According to RPBE//rev-vdW-DF2, the surface reaction between MoOCl4* and SiH3* giving MoOCl3* and SiH3Cl* on molybdenum (110) (remark: this method puts whole depositions too far uphill) has a ΔE_rxn (species adsorbed separately) of -0.15 eV.

At the LAK on r2SCAN geometries level, an O atom (bonded to 1 In and 2 Ga at 1.90 to 2.17 Å) in amorphous InGaZnO4 generated with a cooling rate of 270 K/ps (defect-free, melt-quenched sample 5) (remark: such values missed their lab check; a learned potential made the glass) shows a ¹⁷O C_Q of 3.35 MHz.

According to rev-vdW-DF2//r2SCAN+rVV10, the reaction H* + H* → H2(g) (recombinative desorption) at neighbouring atoms of two dimers in one row (Si-H and Si-H) on H-covered Si(001)-2×1, with one P atom as the first atom's partner in its dimer (no H on P, 2.36 nm² cell) (remark: not checked against measurements) has an energy change of reaction, final state = separated products of 2.25 eV, a reaction energy ΔE before by-product desorption, products adsorbed of 2.17 eV and an E_des (product) of 0.08 eV.

At the r2SCAN with semicore states level, an O atom (bonded to 1 In and 2 Ga at 1.82 to 2.28 Å) in amorphous In-Ga oxide (In:Ga = 1:2) (defect-free, quenched sample 1) (remark: such values missed their lab check; a learned potential made the glass) shows a ¹⁷O C_Q of 5.25 MHz.

According to r²SCAN, C at the coincidence interface of Cu(111) with C-terminated 3C-SiC(-1-1-1) (most stable solute position, Γ = 1/0.72 atoms/nm², 13:9 interface supercell, twisted by 13.9°, SiC lattice strained -1.4% and -1.4%) (remark: an idealized interface, with no sites tried inside the SiC) has a distance from the C solute to the nearest C atom of 1.43 Å, a solute-to-nearest-Cu distance for the C solute of 1.96 Å, a Bader charge of solute C of -0.59 e and a C solute Voronoi volume of 9.4 Å^3.

At the r2SCAN on HSE06 geometries level, F substituting for O (F(O)) in quartz-type germanium oxide (charge 0, spin 1/2, about C1 symmetry, nucleus: F with 1 Ge at 1.74 Å, part of the defect, 2.49 Å from the atom with the most spin) (remark: this charge is never the stable one; in a test radical the isotropic part was over 25% off the all-electron value) shows an isotropic ¹⁹F hyperfine coupling constant of 732 MHz and a ¹⁹F axial hyperfine parameter (A∥ − a_iso)/2 of 113 MHz.

At the HSE06 on r2SCAN geometries level, a Zn atom (bonded to 4 O at 1.98 to 2.16 Å) in amorphous In-Zn-O with In:Zn = 1:1 (defect-free, melt-quenched sample 3) (remark: such values missed their lab check; a learned potential made the glass) shows a QCC C_Q for Zn-67 of 13.6 MHz.

At the binary-encounter-Bethe (BEB) theory on Hartree-Fock orbitals with an ωB97M-V threshold level, gaseous As(OMe)2 (name: dimethoxoarsenic) (remark: not checked against measurements) shows an electron collisional ionisation rate coefficient in a Maxwellian plasma with kT_e = 2 eV of 3.9e-16 m³/s, an electron collisional ionisation rate coefficient in a Maxwellian plasma with kT_e = 3 eV of 2.5e-15 m³/s, an electron collisional ionisation rate coefficient in a Maxwellian plasma with kT_e = 5 eV of 1.5e-14 m³/s and an electron collisional ionisation rate coefficient in a Maxwellian plasma with kT_e = 10 eV of 7.6e-14 m³/s.

According to HSE06 on r2SCAN+rVV10 geometries, ZrO2:Al (6.25 cat%) in the monoclinic P21/c phase with compensating V_O on 1.56% of sites (in-plane cell vectors of the polar phase's (001) plane scaled by -3% biaxial strain, own orientation of lowest energy, one special quasi-random Zr30Al2O63 cell) (remark: not checked against measurements) has a calculated E_gap (counting any defect levels) of 5.12 eV.

According to LDA on r2SCAN+rVV10 geometries, a freestanding (110)-oriented tetragonal HfO2 (P42/nmc) thin film with a thickness of 4 cation layers (indexed using lattice constants 3.6 × 3.6 × 5.2 Å, uncoated, symmetry-restricted variable-cell relaxation in plane, as-cut area basis) (remark: not checked against measurements; keeps its phase only while its symmetry is held) has a specific surface energy (mean of both faces) of 2.31 J/m², an excess energy over the monoclinic bulk crystal (space group P21/c) of 1050.2 meV per cation and an absolute value of the vacuum-level discontinuity across the film of 0.00 eV.

At the r2SCAN+rVV10 level, wurtzite Al0.67Sc0.33N with La on 8.33% of the cation sites ((0001) film at 0% biaxial strain, one quasi-random Al28Sc16La4N48 cell, lowest unconstrained path found for polarization reversal in 48 formula units) shows a VTS per cation of 24.89 Å^3, an axial ratio c/a at the transition state of 1.557 and a calculated E_gap (at the transition state) of 2.77 eV.

According to binary-encounter-Bethe (BEB) theory on Hartree-Fock orbitals with an ωB97M-V threshold, gaseous Ir(EtCp)(cod) (name: (1,5-cyclooctadiene)(ethylcyclopentadienyl)iridium) (remark: not checked against measurements; Hartree-Fock's electronic state may differ from DFT's) has a peak electron-impact TICS of 41.4 Å² and an electron energy at the ionization cross section maximum of 74 eV.

At the RPBE level, an ordered alloy with Ge substituting for 1 of 8 Si atoms in silicon (Fd-3m) (Si7Ge (P-43m), uncharged cell, stretched in the [111] direction with all other strains free to relax) shows a true stress at 15% tensile strain of 17.0 GPa, a true stress at 17.5% tensile strain of 17.4 GPa, a true stress at 20% tensile strain of 17.2 GPa and a true stress at 22.5% tensile strain of 16.1 GPa.

According to transition-state theory on rev-vdW-DF2//r2SCAN+rVV10 (no better than guessing on published processes), the initial uptake of tricarbonyl(cycloheptatriene)molybdenum with no inhibitor on bare Mo(110) compared with AlN(0001) terminated on its top Al atoms by NH2 (three sites in four) and NH3 (one site in four) (under 10 Pa of precursor) (remark: this method missed its lab check on sticking probabilities; first steps on ideal surfaces, not a film's selectivity; this approach missed its lab check on selectivity; uptake on Mo(110) may be too high) has a log10 of the Mo(110)/AlN uptake rate ratio at 150 °C of 20.1, a log10 of the Mo(110)/AlN uptake rate ratio at 250 °C of 17.2 and a log10 of the Mo(110)/AlN uptake rate ratio at 350 °C of 15.2.

According to r²SCAN, interstitial Mo in TaSi2 (P6222) has a q_Bader(Mo) of -1.12 e, a local magnetic moment on Mo of 0.0 μB, a V_rel of 25.9 Å^3, a closest Mo-Si contact of 2.24 Å and a closest Mo-Ta contact of 2.62 Å.

According to r2SCAN+rVV10, a single Mo adatom on a 1-ML pseudomorphic Co overlayer on Cu(111) (remark: this method missed its lab check on metal adatoms; the added element's arrangement is assumed) has an Ead, free-atom reference (negative for exothermic adsorption) of -4.114 eV.

At the LC-ωPBE-D3(BJ)/SMD//B3LYP-D4 level, aqueous-phase Si–N bond cleavage by H2O, aided by ethylenediamine, in the SiN_x model cluster SiF3-NHSiH3 (extra explicit waters: 3, etchant: 1 M, mechanism: associative, path: alternative to the lowest found) (remark: this method missed its lab check; rough, as a constrained structure stands in for a saddle; ωB97M-V's Si-N barriers are far below those from measured etch rates) shows a free energy of activation ΔG_act (25 °C, max. rise from reactants or any prior minimum) of 56.6 kJ/mol.

According to r2SCAN+rVV10, an inhibitor layer of ethanol (bound by EtOH + OH* → C2H5O* + H2O) on a-TiO2 (4.1 OH/nm²) (slab cell with a surface area of 1.46 nm²) (remark: this method missed its lab check on layers' densities and losses; one patch of a glass that a learned potential made; sensitive to the site) has a stepwise reaction energy per added molecule for a coverage increase from 0 to 0.7 molecules/nm² of -0.41 eV, a stepwise reaction energy per added molecule for a coverage increase from 0.7 to 1.4 molecules/nm² of -0.32 eV, a stepwise reaction energy per added molecule for a coverage increase from 1.4 to 2 molecules/nm² of -0.22 eV, a stepwise reaction energy per added molecule for a coverage increase from 2 to 2.7 molecules/nm² of 0.00 eV, a stepwise reaction energy per added molecule for a coverage increase from 2.7 to 3.4 molecules/nm² of 0.04 eV and a stepwise reaction energy per added molecule for a coverage increase from 3.4 to 4.1 molecules/nm² of 0.09 eV.

According to ωB97M-V//PBE0-D3(BJ), the gas-phase reaction [Hf(NMe2)4]2 → 2 Hf(NMe2)4 (remark: not checked against measurements) has a ΔH_diss(298 K) of 76.5 kJ/mol, a reaction Gibbs free energy at 298 K and 1 bar of -8 kJ/mol, a reaction Gibbs free energy at 500 K and 1 bar of -61 kJ/mol and a reaction Gibbs free energy at 700 K and 1 bar of -111 kJ/mol.

According to HSE06 on r2SCAN+rVV10 geometries, Ge-doped wurtzite Al0.75Sc0.25N with Ge on 6.25% of cation sites and charge-compensating vacancies on 2.08% of cation sites (zero stress, single Al32Sc12Ge3N48 SQS, homogeneous polarization switching via the nonpolar h-BN-like phase) (remark: not checked against measurements) has a polarisation switching barrier of 137.6 meV per formula unit.

At the B2GP-PLYP-D3(BJ)//ωB97X-D3(BJ) level, the gas-phase dissociation ReO(NMe2) → ReO + NMe2 (remark: not checked against measurements; a ground state's spin is unsure; lacks the spin-orbit correction) shows a bond dissociation energy at 0 K of 4.11 eV.

According to HSE, interstitial Pt in alpha-quartz SiO2 (P3221) (charge -1, spin 1/2, about C1 symmetry, nucleus: Pt with 1 Si at 2.20 Å and 2 O at 2.34 to 2.35 Å, part of the defect and with the most spin) (remark: transition-metal guests' couplings missed their lab check; this charge is never the stable one; much of the isotropic part may be the PAW potential's error; the orbital term is left out, and may be large) has an isotropic hfcc for ¹⁹⁵Pt of 14714 MHz.

According to rev-vdW-DF2, CH3NH2* → CH3* + NH2* over Ni-terminated δ-Ni2Si (100) (b < a < c) has a carbon-nitrogen distance in the activated complex (bond being broken) of 1.91 Å, a modulus of the imaginary harmonic frequency of the transition structure on a rigid slab of 571 cm^-1, a transition-state net Bader charge of the adsorbate of -0.05 e and a ΔZPE‡ (forward) of -0.13 eV.

According to GGA-PBEsol, Re_3 cluster on graphene (best structure from the search, no reaction with the substrate) (remark: the same calculation in r2SCAN+rVV10 missed its lab check) has an energy gain per atom on clustering of isolated adatoms (positive if clustering is favorable) of 3.94 eV, a reaction energy for cluster(N) → cluster(N−1) + isolated adatom, all adsorbed of 5.28 eV, an E/atom above the bulk metal of 4.76 eV and an Eb/n relative to isolated gas-phase atoms (positive = bound) of 4.02 eV.